Calculated properties

Cl segregant at the N-terminated Mo(110)/WC-type TaN(0001) coincidence interface, substituting on the most open Mo site, one solute atom per 1.05 nm², matched at 15:14 surface cells, rotated by 0.4°, TaN strained by 1.4% and -0.7%; r²SCAN (remark: not checked against measurements; an idealized interface, with no sites tried inside the TaN); E_seg relative to a substitutional site in bulk Mo (negative if bound) -0.59 eV
TaN in P-6m2, F migration by the interstitial mechanism, at the highest saddle for diffusion along [001], F next to 3 N and 6 Ta; r²SCAN; nearest F–N separation 2.01 Å; nearest F–Ta separation 2.26 Å; distance between the F atom and the closest N site of the perfect lattice 1.70 Å; F jump distance 2.89 Å
dissociation of adsorbed Ru(cyclo[CH2CHCHCHCHCH]) into Ru* and cyclo[CH2CHCHCHCHCH]* on Ru(0001); RPBE//rev-vdW-DF2 (remark: this method puts whole depositions too far uphill); surface reaction energy ΔE, each adsorbate in its own cell -0.35 eV
oxygen atom transfer between MoCl4 and N2O to give MoOCl4 and N2 in the gas phase; CCSD(T)//ωB97X-D3(BJ) (remark: the same calculation in ωB97M-V missed its lab check on activation energies; a large T1 diagnostic; its basis overbinds saddles with such heavy atoms, so the barrier is probably too low); ΔH‡ (298 K, triplet path, vs. separated reactants) 134.6 kJ/mol